Calculated properties

Compound	Symmetry	Method	Minimum distance from Ir to any other atom [Å]
monoclinic Sr2Ir	C2/m, #12	r²SCAN	2.554